Computed values

[r2SCAN+rVV10] CdIBr(0001) slab (space group P3̄m1, no. 164): ionization potential = 6.51 eV
[r2SCAN+rVV10] InAs(110) slab: ionization potential = 5.10 eV; vs lab value: ionisation energy = 5.31 eV (single crystal, (110) face, 2.5e+15 carriers per cm³, 300 K, photoelectric emission)
[PBE] PtCaBa (space group I4/mmm, no. 139), Hᵢ center: H binding energy (one added atom) = 0.75 eV, relaxation volume of one H interstitial = -2.7 Å³, change in total magnetization of the cell upon insertion of one H atom = 0.00 μ_B
[BEEF-vdW] CaLaPd6 (space group P4/mmm): ρ_calc = 8.98 g/cm^3, total DOS at the Fermi energy = 0.43 per eV per atom
[r2SCAN] Cu₂PbSiS₄ (space group P3₁21, no. 152): calculated band gap = 1.56 eV; vs lab value: Cu2PbSiS4 (α, trigonal): band gap = 1.69 eV
[r2SCAN] Ga₄Pd₃ (space group Im3̄m, no. 229): ΔH_f = -0.45 eV/atom
[r2SCAN+rVV10] Th₂H₃N₃(111̄) slab (space group Cm, no. 8) (remark: perhaps lowered by a distortion): surface energy per unit area = 0.54 J/m²
[VASP (RPBE)] Pd₃Ag overlayer on Pd(111) (−2% strain, 20 °C): centre of gravity of the d band = -1.59 eV, lowest exchange energy E_ex with the second layer = 0.20 eV, ΔE for CO adsorption = -1.62 eV, Θ_CO = 0.50 ML
[PET-OMat corrected by r2SCAN, by classical dynamics] NbSmO₄ (space group C2/c, no. 15): activation energy for O diffusion with 2% O vacancies from MD with a DFT-corrected potential = 0.49 eV, log₁₀ D*(O) (value or upper bound, 1200 K, 2% O vacancies, MD with a DFT-corrected MLIP) = -6.81 cm²/s, log O-ion conductivity (or upper bound) at 1200 K with 2% O vacancies = -1.42 log₁₀ of S/cm
[r2SCAN+rVV10] Au2ZrCl6 (space group I4/m), (001) surface: ionization potential = 7.32 eV
[r2SCAN] VZrP(201) slab (space group Pnma, no. 62): surface energy per unit area = 2.45 J/m²
[our DFT code (r2SCAN)] GaAs:Be ([Be] = 10^18.5 cm⁻³, growth temperature 850 °C, anion share 0.75): log10 p (cm^-3) = 18.50, E_A − E_V = 0.0202 eV, log₁₀ of the solubility C_sol in cm⁻³ = 20.52, μ − μ_sat = -0.968 eV
[PBE] AgBa₂Ge₂ (space group Cmcm, no. 63): cell volume per atom = 31.0 Å3/atom
[RPBE] RhNi₇Ce₂P(010) slab (space group Amm2, no. 38): E_ad of N using RPBE = -0.90 eV
[r2SCAN] Mo₃Sb (space group Pm3̄n, no. 223): ΔH_f = 0.11 eV/atom
[band alignment in G0W0 (on r2SCAN's bands)] Be₃ZnTe₄(112̄0) slab (space group P3m1, no. 156): IP (G0W0) = 5.90 eV, G0W0 electron affinity of the most stable surface = 2.92 eV